Simulation summary

regular Ge-Ge bond plus F near the GeO2-on-Ge(001) interface, Ge side of interface 1, d = 1.1 Å | DFT (r2SCAN) (remark: one site in one model; one charge is only metastable; the same calculation in HSE06 missed its lab check) | Fermi energy relative to the Ge VBM at which charge states 0 and -1 are equally stable -0.11 eV